Computed values

1. reaction of adsorbed SiH₄ with adsorbed Cl to give adsorbed SiH₃ and adsorbed HCl on Ir(111) pre-covered with 7.8 Cl atoms per nm², 1.03 nm² cell: r2SCAN+rVV10//rev-vdW-DF2 (remark: not checked against measurements; a pose with a barely broken bond is lower; an adsorbed state may be short-lived; only a state on top of the layer, and a chemisorbed one may have been missed; it may split as it lands; a bond is so stretched that an adsorbate may be little more than its pieces; the layer rearranges into a higher form than its reference, and a lower one may exist; the search may have missed a lower arrangement of the layer) reaction energy (each species adsorbed separately) -1.62 eV
2. 6-layer MoS₂ multilayer stacked AbA BcB CaC AbA CaC BcB from the bottom up, sites lettered from the bottom, anions in capitals: optB86b-vdW (remark: not checked against measurements; this method probably binds layers somewhat too strongly) interlayer binding energy (per interface) 25.24 meV/Å²
3. Al₈SbAs₇ (F-43m), Mo interstitial defect (Moᵢ), an ordered alloy, with the pure elements as reservoirs: HSE06 (remark: a lower state may be missing; a hybrid suits this metal reservoir poorly; not checked against measurements) formation energy with Fermi level in mid gap 2.56 eV, most stable charge with Fermi level in mid gap 1 e, formation energy with Fermi level at valence band top (charge +2) 1.48 eV, formation energy with Fermi level at valence band top (charge +1) 1.73 eV, formation energy with Fermi level at valence band top (charge 0) 2.66 eV
4. zb-ZnO:Na,B with Na on 16.7% and B on 16.7% of cation sites, stress-free, one quasi-random Zn32Na8B8O48 cell: PBEsol (remark: the same calculation in HSE06 missed its lab check) computed band gap (counting any defect levels) 0.88 eV